Simulation summary

amorphous In-Ga-O with In:Ga = 1:1, O atom (of a hydroxyl; neighbours Ga at 2.13 Å (which has 5 O), In at 2.24 Å (5 O), In at 2.36 Å (6 O), In at 2.57 Å (6 O); H at 1.011 Å; 1.01 Å from the defect) at interstitial H (charge -1; as a hydroxyl; nearest metals Ga at 2.5 Å, In at 2.6 Å, In at 2.8 Å, In at 2.9 Å and In at 3.0 Å) | r2SCAN ΔSCF (remark: a learned potential made the glass; metals trap two of the electrons, and in HSE06 such forms are almost never as stable as charge +1; includes a lasting rearrangement of the glass; without the cell's charged background, about 0.2 eV higher per unit of positive charge) | O 1s core-level binding energy shift relative to the O average in the defect-free film 0.65 eV
monoclinic hafnium oxide, H–C complex (H_i–C_O), charge +1, on the O site with 3 Hf at 2.04 to 2.14 Å, atom: O with 1 C at 1.53 Å and 3 Hf at 2.15 to 2.21 Å, 1.5 Å from the defect | r2SCAN ΔSCF (remark: such values missed their lab check) | O 1s BE shift referenced to the same crystallographic site in the pristine host 1.85 eV | O 1s core-level binding energy shift relative to the average over O sites in the perfect crystal 1.60 eV | initial-state component of the oxygen 1s XPS chemical shift, referenced to the same crystallographic site in the defect-free host 1.84 eV | core-hole screening component of the oxygen 1s XPS chemical shift vs. the same crystallographic site in the defect-free crystal 0.01 eV
amorphous multicomponent oxide with In, Ga and Zn cations in a mole ratio of 1:3:2, O atom (neighbours Ga at 1.81 Å (which has 3 O), Ga at 1.90 Å (4 O), Zn at 2.09 Å (4 O); 2.7 Å from the defect) at an O vacancy (charge +2; the missing O was bonded to 2 Ga and 1 Zn; nearest metals Ga at 2.3 Å, Zn at 2.7 Å, Ga at 3.2 Å, Ga at 3.4 Å and Zn at 3.5 Å) | r2SCAN ΔSCF (remark: not checked against measurements; a learned potential made the glass; without the cell's charged background, about 0.2 eV higher per unit of positive charge) | O 1s core-level binding energy shift relative to the O average in the defect-free film 0.53 eV
underdense amorphous InGaZnO4 of density 5.24 g/cm³, O atom (neighbours Ga at 1.88 Å (which has 4 O), Ga at 1.92 Å (5 O), In at 2.11 Å (4 O); 3.41 Å from the defect) at an O vacancy (charge 0; the missing O was bonded to 2 In and 2 Zn; nearest metals In at 1.8 Å, In at 2.2 Å, Zn at 2.5 Å and Zn at 2.6 Å) | LAK ΔSCF on r2SCAN geometries (remark: not checked against measurements; a learned potential made the glass) | O 1s core-level binding energy shift relative to the O average in the defect-free film -0.15 eV
amorphous multicomponent oxide with In, Ga and Zn cations in a mole ratio of 5:1:6, O atom (of a hydroxyl; neighbours Zn at 2.05 Å (which has 4 O), In at 2.15 Å (4 O), Zn at 2.24 Å (5 O); H at 0.974 Å; 0.97 Å from the defect) at interstitial H (charge -1; as a hydroxyl; nearest metals Zn at 2.4 Å, Zn at 2.5 Å, In at 2.5 Å, Zn at 2.5 Å and In at 2.9 Å) | r2SCAN ΔSCF (remark: a learned potential made the glass; metals trap two of the electrons, and in HSE06 such forms are almost never as stable as charge +1; includes a lasting rearrangement of the glass; without the cell's charged background, about 0.2 eV higher per unit of positive charge) | O 1s core-level binding energy shift relative to the O average in the defect-free film 1.99 eV
amorphous In-Ga-O with In:Ga = 3:1, O atom (neighbours Ga at 1.91 Å (which has 5 O), Ga at 1.92 Å (5 O), In at 2.13 Å (5 O); H at 2.28 Å; 2.28 Å from the defect) at interstitial H (charge -1; as H on metal; nearest metals In at 1.7 Å, Ga at 2.3 Å, In at 3.0 Å, Ga at 3.2 Å and Ga at 3.2 Å) | HSE06 ΔSCF on r2SCAN geometries (remark: not checked against measurements; a learned potential made the glass; the structure isn't a minimum in HSE06; usually not the lowest form at this charge; includes a lasting rearrangement of the glass; without the cell's charged background, about 0.2 eV higher per unit of positive charge) | O 1s core-level binding energy shift relative to the O average in the defect-free film 0.32 eV
amorphous Al2O3 on amorphous In3GaZn2O8, O atom (bonded to 1 Zn at 1.95 Å and 2 In at 2.02 to 2.08 Å; 1.0 Å into the amorphous In3GaZn2O8 from the interface) in a stack | r2SCAN ΔSCF on HSE06 geometries (remark: atoms' shifts narrowly missed their lab check; one small model of the interface) | O 1s CLS vs. mean BE inside a-In3GaZn2O8 -0.35 eV
bixbyite In2O3 [Ia-3], interstitial O, charge -2, atom: O with 4 In at 2.14 to 2.21 Å and 6 O at 2.56 to 2.61 Å, part of the defect | HSE06 ΔSCF on r2SCAN geometries (remark: such values missed their lab check) | O 1s BE shift vs. pristine crystal -2.18 eV
α-quartz SiO2 [P3221], S on O's site next to S on O's site, charge +2, atom: O with 2 Si at 1.58 to 1.64 Å, 3.1 Å from the defect | HSE06 ΔSCF on r2SCAN geometries (remark: such values missed their lab check) | O 1s BE shift vs. pristine crystal 2.06 eV
amorphous In-Zn-O with In:Zn = 1:2, O atom (of a hydroxyl; neighbours Zn at 2.04 Å (which has 4 O), In at 2.17 Å (4 O), In at 2.35 Å (6 O); H at 1.004 Å; 1.0 Å from the defect) at an O vacancy holding two H (charge +2; as one H on metal and a hydroxyl; the missing O was bonded to 2 In and 2 Zn; nearest metals Zn at 2.0 Å, In at 2.1 Å, In at 2.6 Å, Zn at 3.0 Å and Zn at 3.0 Å) | r2SCAN ΔSCF (remark: a learned potential made the glass; without the cell's charged background, about 0.2 eV higher per unit of positive charge) | O 1s core-level binding energy shift relative to the O average in the defect-free film 1.61 eV
amorphous multicomponent oxide with In, Ga and Zn cations in a mole ratio of 10:1:1, O atom (neighbours In at 2.16 Å (which has 5 O), In at 2.16 Å (6 O), In at 2.19 Å (5 O), In at 2.29 Å (5 O)), melt-quench model no. 3, without defects | HSE06 ΔSCF on r2SCAN geometries (remark: not checked against measurements; a learned potential made the glass) | O 1s core-level binding energy shift relative to the O average in the defect-free film -0.04 eV
adsorbate-free Si(100) with buckled Si-Si dimers in a p(2×2) arrangement, O atom (bonded to H and C, and to Si of the surface) of intact adsorbed MeOH, coverage 0.85 × 10¹⁴ cm⁻² | r2SCAN ΔSCF on r2SCAN+rVV10 geometries (remark: not checked against measurements) | O 1s XPS chemical shift referenced to gaseous methanol (O bonded to H and C) 0.95 eV | initial-state part of the O 1s shift (relative to O bonded to H and C in gaseous MeOH) 3.99 eV | final-state (screening) part of the O 1s shift (relative to O bonded to H and C in gaseous MeOH) -3.04 eV
C-type yttrium oxide, vacancy–N complex (Vac_O–N_O), charge -1, atom: O with 4 Y at 2.25 to 2.29 Å, 3.2 Å from the defect | HSE06 ΔSCF on r2SCAN geometries (remark: such values missed their lab check) | O 1s BE shift vs. pristine crystal -0.36 eV
amorphous multicomponent oxide with In, Ga and Zn cations in a mole ratio of 4:1:1, O atom (neighbours In at 2.06 Å (which has 5 O), In at 2.10 Å (5 O), In at 2.13 Å (5 O); 2.61 Å from the defect) at an O vacancy (charge 0; the missing O was bonded to 2 In and 2 Ga; nearest metals Ga at 1.5 Å, Ga at 1.7 Å, In at 2.3 Å, In at 2.4 Å and Ga at 3.4 Å) | HSE06 ΔSCF on r2SCAN geometries (remark: not checked against measurements; a learned potential made the glass; the structure isn't a minimum in HSE06) | O 1s core-level binding energy shift relative to the O average in the defect-free film -0.14 eV
amorphous Ga-Zn-O with Ga:Zn = 2:1, O atom (neighbours Ga at 1.80 Å (which has 4 O), Ga at 1.85 Å (4 O), Zn at 2.00 Å (4 O); 3.36 Å from the defect) at an O vacancy (charge +2; the missing O was bonded to 2 Ga and 1 Zn; nearest metals Zn at 2.6 Å, Ga at 2.9 Å, Ga at 3.0 Å, Ga at 3.1 Å and Ga at 3.2 Å) | r2SCAN ΔSCF (remark: not checked against measurements; a learned potential made the glass; without the cell's charged background, about 0.2 eV higher per unit of positive charge) | O 1s core-level binding energy shift relative to the O average in the defect-free film 0.10 eV
SiO2/Si(001), O atom (bonded to 2 Si at 1.60 to 1.62 Å with an angle of 143°; 3.8 Å from the defect's centre; 0.1 Å into the Si from the interface) at N on Si's site with added H (charge 0; 3.5 Å into the Si from the interface) in a stack | HSE06 ΔSCF (remark: atoms' shifts narrowly missed their lab check; one small model of the interface; includes this model's interface dipole) | O 1s BE shift (reference: mean peak position inside the amorphous SiO2, defect absent) -1.03 eV
wurtzite AlN [P63mc], O on N's site next to O on N's site, charge 0, atom: O with 3 Al at 1.80 to 1.82 Å, part of the defect | PBEsol ΔSCF on r2SCAN geometries (remark: such values missed their lab check) | O 1s core-level binding energy shift relative to substitutional O on the N site in charge state +1 -2.31 eV
clean (110) surface of molybdenum, O atom (in C8H10O2Ru; bonded to C, and to 2 Mo of the surface) of reacted tricarbonyl(2,3-dimethylbutadiene)ruthenium (split into C8H10O2Ru (on Mo) and CO (on Mo)), coverage 0.89 × 10¹⁴ cm⁻² | RPBE ΔSCF on r2SCAN+rVV10 geometries (remark: not checked against measurements; other products may be lower) | O 1s binding energy shift vs. C-bonded O in gaseous Ru(dmbd)(CO)3 after adding the work function of the surface without the adsorbate -3.30 eV
orthorhombic Hf0.5Zr0.5O2(100) on amorphous SiO2, O atom (bonded to 2 Zr at 2.04 to 2.25 Å and 2 Hf at 2.24 to 2.28 Å; 2.3 Å from the defect's centre; 2.4 Å into the orthorhombic Hf0.5Zr0.5O2 from the interface) at an O vacancy (charge 0; 3.0 Å into the orthorhombic Hf0.5Zr0.5O2 from the interface) in a stack | PBEsol ΔSCF on HSE06 geometries (remark: atoms' shifts narrowly missed their lab check; one small model of the interface; the alloy is an ordered stand-in) | core-level O 1s binding-energy shift (relative to the mean line inside the orthorhombic Hf0.5Zr0.5O2 without the defect) 0.22 eV | initial-state part of the O 1s shift (relative to the mean line inside the orthorhombic Hf0.5Zr0.5O2 without the defect) 0.26 eV | core-hole screening contribution to the O 1s BE shift, referenced to the average over interior sites of defect-free o-Hf0.5Zr0.5O2 -0.04 eV
amorphous In-Ga oxide (In:Ga = 1:2), O atom (of a hydroxyl; neighbours Ga at 2.08 Å (which has 6 O), Ga at 2.09 Å (6 O), In at 2.26 Å (4 O); H at 0.969 Å; 0.97 Å from the defect) at interstitial H (charge -1; as a hydroxyl; nearest metals Ga at 2.3 Å, Ga at 2.5 Å, In at 2.7 Å, Ga at 2.9 Å and In at 3.1 Å) | LAK ΔSCF on r2SCAN geometries (remark: a learned potential made the glass; metals trap two of the electrons, and in HSE06 such forms are almost never as stable as charge +1; without the cell's charged background, about 0.2 eV higher per unit of positive charge) | O 1s core-level binding energy shift relative to the O average in the defect-free film 1.79 eV
amorphous SiO2 capped with amorphous HfO2, O atom (bonded to 3 Hf at 2.02 to 2.40 Å; 3.8 Å from the defect's centre; 4.3 Å into the amorphous HfO2 from the interface) at a regular Hf atom (as a self-trapping site) (charge -1; spin moment 1 μB; 2.0 Å into the amorphous HfO2 from the interface) in a stack | r2SCAN ΔSCF on HSE06 geometries (remark: atoms' shifts narrowly missed their lab check; one small model of the interface; the mean of any spin-split line; includes a wider rearrangement of the stack) | O 1s BE shift (reference: mean peak position inside the amorphous HfO2, defect absent) -0.70 eV
bare α-Al2O3(0001), O atom (in CHO2; bonded to C; accepting an H bond from O) of reacted HCOOH (split into CHO2 (on Al) and H (on O)), coverage 0.73 per nm² | r2SCAN ΔSCF on r2SCAN+rVV10 geometries (remark: not checked against measurements; other products may be lower) | O 1s core-level shift (CLS) from the line of O bound to C in gas-phase HCOOH -2.03 eV | initial-state term of ΔEB(O 1s) relative to O attached to C in HCOOH gas -0.61 eV | final-state contribution to the O 1s core-level shift relative to O bonded to C in gas-phase HCOOH -1.42 eV
baddeleyite (zirconia), As-for-Zr substitution, charge +1, atom: O with 3 Zr at 2.05 to 2.11 Å, 3.0 Å from the defect | HSE06 ΔSCF on r2SCAN geometries (remark: such values missed their lab check) | O 1s BE shift referenced to the same crystallographic site in the pristine host -0.54 eV | O 1s core-level binding energy shift relative to the average over O sites in the perfect crystal -0.29 eV
amorphous InGaZnO4 capped with amorphous SiO2, O atom (bonded to 1 Si at 1.62 Å, 1 Zn at 2.18 Å and 1 In at 2.20 Å; 0.6 Å into the amorphous InGaZnO4 from the interface) in a stack | PBEsol ΔSCF on HSE06 geometries (remark: atoms' shifts narrowly missed their lab check; one small model of the interface) | O 1s CLS vs. mean BE inside a-InGaZnO4 0.25 eV | initial-state shift ΔEB of the O 1s level relative to its mean in the interior of the amorphous InGaZnO4 -0.42 eV | electronic relaxation contribution to the O 1s BE shift from the average over interior oxygen atoms of the amorphous InGaZnO4 0.67 eV
Al2O3/Si(001), O atom (bonded to 2 Si at 1.72 to 1.73 Å and 1 Al at 1.97 Å; 0.2 Å into the amorphous Al2O3 from the interface) in a stack | r2SCAN ΔSCF on HSE06 geometries (remark: atoms' shifts narrowly missed their lab check; one small model of the interface) | O 1s CLS vs. mean BE inside a-Al2O3 0.70 eV
amorphous In-Zn-O with In:Zn = 1:1, O atom (neighbours Zn at 1.93 Å (which has 4 O), Zn at 1.97 Å (3 O), In at 2.21 Å (5 O), In at 2.49 Å (5 O); 2.77 Å from the defect) at an O vacancy holding one H (charge -1; as H on metal; the missing O was bonded to 2 In and 1 Zn; nearest metals In at 1.6 Å, In at 1.8 Å, Zn at 2.3 Å, In at 3.2 Å and In at 3.3 Å) | HSE06 ΔSCF on r2SCAN geometries (remark: not checked against measurements; a learned potential made the glass; the structure isn't a minimum in HSE06; it may ionize in a larger cell; metals trap two of the electrons, and in HSE06 such forms are almost never as stable as charge +1; without the cell's charged background, about 0.2 eV higher per unit of positive charge) | O 1s core-level binding energy shift relative to the O average in the defect-free film 0.05 eV
amorphous Al2O3 on amorphous InGaZnO4, O atom (bonded to 1 Ga at 1.87 Å, 2 Zn at 2.04 to 2.17 Å and 1 In at 2.17 Å; 3.5 Å from the defect's centre; 4.1 Å into the amorphous InGaZnO4 from the interface) at interstitial H (charge +1; 4.7 Å into the amorphous InGaZnO4 from the interface) in a stack | HSE06 ΔSCF (remark: atoms' shifts narrowly missed their lab check; one small model of the interface; includes a wider rearrangement of the stack; not converged with the cell's size) | O 1s BE shift (reference: mean peak position inside the amorphous InGaZnO4, defect absent) 1.07 eV
amorphous La2O3 on amorphous SiO2, O atom (bonded to 4 La at 2.31 to 2.61 Å; 6.1 Å into the amorphous La2O3 from the interface) in a stack | r2SCAN ΔSCF on HSE06 geometries (remark: atoms' shifts narrowly missed their lab check; one small model of the interface) | O 1s CLS vs. mean BE inside a-La2O3 0.22 eV
film of SiO2 on (001) Si0.75Ge0.25 fully strained to Si, O atom (bonded to 2 Si at 1.63 to 1.65 Å with an angle of 132°; 3.3 Å from the defect's centre; 1.8 Å into the amorphous SiO2 from the interface) at an O vacancy (charge 0; 0.3 Å into the Si0.75Ge0.25 from the interface) in a stack | r2SCAN ΔSCF on HSE06 geometries (remark: atoms' shifts narrowly missed their lab check; one small model of the interface; the alloy is an ordered stand-in) | ΔBE (O 1s, same atom, with defect minus without) 0.03 eV
4H-silicon carbide, O–N complex (O_i–N_i), 4H polytype, charge -1, on the C site with 4 Si at 1.88 to 1.90 Å, atom: O with 1 C at 1.44 Å and 3 Si at 1.84 to 2.00 Å, part of the defect | r2SCAN ΔSCF (remark: such values missed their lab check) | O 1s core-level binding energy shift relative to substitutional O on the C site in charge state +2 -3.39 eV | initial-state term of ΔEB(O 1s) (reference: O on the C site, defect charge +2) -3.99 eV | core-hole screening contribution to the O 1s binding-energy shift with respect to substitutional O_C with charge +2 0.60 eV
clean (111) surface of rhodium, O atom (in O2; bonded to O, and to 2 Rh of the surface) of reacted O3 (split into O (on Rh) and O2 (on Rh)), coverage 1.01 × 10¹⁴ cm⁻² | RPBE ΔSCF on r2SCAN+rVV10 geometries (remark: not checked against measurements; other products may be lower) | O 1s XPS chemical shift referenced to O bonded to O in gas-phase O3, with the work function of the surface without adsorbate added -5.19 eV
amorphous In-Ga-Zn oxide (In:Ga:Zn = 4:2:3), hydroxyl's O at interstitial H (charge -1; with two electrons trapped on metals) | HSE06 ΔSCF on r2SCAN geometries (remark: a learned potential made the glass; without the cell's charged background, about 0.2 eV higher per unit of positive charge; most sites may ionize in a larger cell; some sites include a lasting rearrangement of the glass; most sites are probably less stable than at charge +1) | ΔEB(O 1s) relative to the O average in the defect-free film (mean of the 3 sites coordinated to 3 In) 1.03 eV | average O 1s binding energy of the 4 sites bonded to 1 In and 2 Zn minus the average for O in the defect-free film 1.19 eV